Computed values

When cadmium incorporated on the indium sublattice (Cd_In) in ordered Nb2In0.5Ga0.5B (P-6m2) (1 in 4) is calculated with vdW-DF3-opt1 (remark: doubtful: it includes the strain energy of another functional's geometry), the substitution energy is 0.65 eV.

When germanium incorporated on the gallium sublattice (Ge_Ga) (next to 3 N) in ordered Ga1.5Al1.5NP2 (Pm) (1 in 6) is calculated with r²SCAN, the substitution energy is 1.87 eV.

When Ti substituting for Hf in Hf2CrB6 (P-31m) (1 in 6) is calculated with GGA-PBEsol, the substitution energy is -0.19 eV.

When Nb substituting for Sc (12-fold site) in Sc3Zn9Al2 (C2/m) (1 in 6) is calculated with GGA-PBEsol, the substitution energy is 1.56 eV.

We ran r²SCAN+rVV10 on antimony incorporated on the tin sublattice (Sb_Sn) in Co4Ga3Sn (R-3m) (1 in 4) and found that its substitution energy is 0.20 eV.

We ran GGA-PBEsol on carbon incorporated on the nitrogen sublattice (C_N) (site 1 of 2) in HfNb4MoN6 (R3) (1 in 24) and found that its substitution energy is 1.27 eV.

We ran r²SCAN on platinum incorporated on the aluminum sublattice (Pt_Al) in Ti2AlC MAX phase (P63/mmc) (1 in 8) and found that its substitution energy is -0.22 eV.

We ran r²SCAN+SOC on Sn substituting for Mo in MoN (P3m1) (1 in 18) and found that its substitution energy is 3.46 eV.